Calculated properties

anatase TiO2 (-2.25% uniaxial strain along [001]) was studied in rev-vdW-DF2, where its E_strain equals 2.243 meV atom⁻¹ and its stress along the uniaxial loading direction (positive for tension) equals -2.766 GPa.
WSSe (P-6m2) (at 3 GPa) was studied in PBE+D3(BJ), where its unit-cell edge length a equals 3.187 angstrom, its c equals 24.22 angstrom, its D_calc equals 9.194 g/cc, its mean NN distance equals 2.452 angstrom, its minimum first-shell distance around Se equals 2.513 angstrom and its longest Se bond length in the first coordination shell equals 2.520 angstrom.